Calculated properties

compound  case  functional  remark  result
dissociation of adsorbed cyclo[C(C(CH2)(CH3))CHCHC(CH3)CHCH] into cyclo[C(C(CH)(CH3))CHCHC(CH3)CHCH]* and H* on Ru(10-11)  -  rev-vdW-DF2  this method missed its lab check  reaction barrier measured from the adsorbed reactant 0.42 eV; transition-state energy referenced to the vapour-phase reactant -3.76 eV
gaseous LaCl3(PMe3)  -  PBE0-D3(BJ)  -  μ 2.59 D; ε_HOMO -7.76 eV; theoretical E_gap (HOMO-LUMO) 6.57 eV; zero-point vibrational correction 306.6 kJ mol⁻¹; standard molar entropy at 298 K 511 J/(mol K); strongest infrared absorption peak, harmonic wavenumber 304 cm⁻¹
aqueous conversion of [Ba(C3H2O4)(H2O)6] (distorted dodecahedral, singlet, ligand bound by 2 carboxyl O) to [Ba(C3H2O4)(H2O)7] (square antiprismatic, singlet, ligand bound by 1 carboxyl O)  balanced by liquid water; ligand, in any protonation state: malonate  r2SCAN-D4/SMD//B3LYP-D4 with no outer waters  not checked against measurements  standard free energy change ΔG° at 25 °C 4.2 kJ mol⁻¹
clean NiAl(110) surface  Cl atom (in CH3Cl2Si; bonded to Si; one of 2 alike) of reacted SiMeCl3 (split into CH3Cl2Si (on Ni) and Cl (on Al and Ni)), adsorbed at a surface density of 1.08 × 10¹⁴ per cm²  PBEsol ΔSCF on r2SCAN+rVV10 geometries  not checked against measurements; other products may be lower  core-level Cl 2p3/2 binding-energy shift (relative to Cl bonded to Si in gaseous SiMeCl3, after adding the adsorbate-free surface's work function) -2.26 eV
I abstraction from adsorbed cyclo[C(CH2CH3)(SiI)CHCHCHCH] giving adsorbed cyclo[C(CH2CH3)(Si)CHCHCHCH] and adsorbed I on Ru/Si-terminated CsCl-type RuSi(110)  -  r2SCAN+rVV10//rev-vdW-DF2  the same calculation in rev-vdW-DF2 missed its lab check; close to its periodic image, so may depend on the cell's size; DFT didn't follow the whole path  reaction barrier measured from the adsorbed reactant 0.27 eV
gaseous MoCl4  -  r2SCAN-D4//PBE0-D3(BJ)  -  broken-symmetry (BS) singlet energy referenced to the triplet 39.8 kJ mol⁻¹
pristine m-HfO2(-111) surface  band of the symmetric C-H stretch of CH3 bonded to N (one mode per cell) at the reacting site after the step SiMe3(NMe2) → SiMe3* + NMe2*, A_cell = 1.3 nm²  rev-vdW-DF2  such values missed their lab check in r2SCAN+rVV10; the product may have lower forms  harmonic vibrational frequency 2867 cm⁻¹
Ti-alloyed polar Pca2₁ HfO2 with Ti on 6.25% of cation sites  (111) film with ε_xx = ε_yy = +3% in the film plane, one Hf30Ti2O64 SQS supercell, homogeneous reversal, former spacer layers carrying the polarization afterwards and former polar layers acting as spacers  LDA  not checked against measurements  ferroelectric switching barrier 61.9 meV per formula unit; energy offset of the reversed-polarization state from the starting state, without dopant migration 0.0 meV per formula unit; spontaneous polarization P_s (half the switched charge along c) 45.3 μC cm⁻²